Calculated properties

Formula  Symmetry  Method  Density of states within about 0.2 eV of the Fermi level [states/eV per atom]
Y₂ScNiCu₂Al₃  Amm2  vdW-DF3-opt2  0.799